Simulation summary

InAl3N4 (Cm) | PBEsol | lowest zone-centre optic mode frequency (negative when imaginary) 131.0 cm-1 | orientationally averaged electronic relative permittivity εr,∞ 5.251 | long-wavelength index of refraction (isotropic average) 2.292
AgLiBaGeSe4 (#82), ε_[001] = +1%, uniaxial | r2SCAN | lowest zone-centre optic mode frequency (negative when imaginary) 37.26 cm-1
Ti3HfO8 (#111), with the lattice vectors of HfZr3O8 | r2SCAN | lowest zone-centre optic mode frequency (negative when imaginary) -194.3 cm-1 | orientationally averaged electronic relative permittivity εr,∞ 6.696 | long-wavelength index of refraction (isotropic average) 2.588
MoTiS4 (#187) | GFN1-xTB (tight binding) (remark: doubtful: it relaxed to a cell whose proportions differ from the given one's by over 8%) | lowest zone-centre optic mode frequency (negative when imaginary) 18.29 cm-1
PdTh2 (#140) | MACE-MPA-0 (machine-learned potential) | lowest zone-centre optic mode frequency (negative when imaginary) 56.95 cm-1
alpha-quartz SiO2 (P3221) | PBEsol+D3(BJ)-ATM | lowest zone-centre optic mode frequency (negative when imaginary) 127.9 cm-1 | orientationally averaged electronic relative permittivity εr,∞ 2.547 | long-wavelength index of refraction (isotropic average) 1.596 | Δn (ne − no) 0.011; vs lab value: electronic permittivity 2.4 (α-quartz), refractive index 1.553 (quartz, at 589.3 nm, 293 K), size of the birefringence 0.009 (quartz, amethyst quartz)
Sn2ScTaO6 (P4/mmm) | MACE-MPA-0 (machine-learned potential) | lowest zone-centre optic mode frequency (negative when imaginary) -194.9 cm-1
Sb2Te3 (R-3m), +3% biaxial strain in the (0001) plane | LDA | lowest zone-centre optic mode frequency (negative when imaginary) 52.44 cm-1
tantalum disulphide, sheet, biaxially strained in plane by +1% | PBE | lowest zone-centre optic mode frequency (negative when imaginary) 208.1 cm-1
zincblende aluminum monophosphide, ε_[110] = -3%, uniaxial | PET-OMat-S (machine-learned potential) | lowest zone-centre optic mode frequency (negative when imaginary) 428.9 cm-1
otavite (cadmium(II) carbonate), +4.5% biaxial strain parallel to (0001), zero out-of-plane strain | PBEsol | lowest zone-centre optic mode frequency (negative when imaginary) 98.21 cm-1 | orientationally averaged electronic relative permittivity εr,∞ 3.457 | long-wavelength index of refraction (isotropic average) 1.859 | Δn (ne − no) -0.295; vs lab value: unstrained CdCO3 (otavite, calcite type, R-3c): refractive index 1.612 (at 589 nm, along c)
GaInNSb (#25) | MACE-MPA-0 (machine-learned potential) (remark: doubtful: it relaxed to a cell whose proportions differ from the given one's by over 8%) | lowest zone-centre optic mode frequency (negative when imaginary) 68.78 cm-1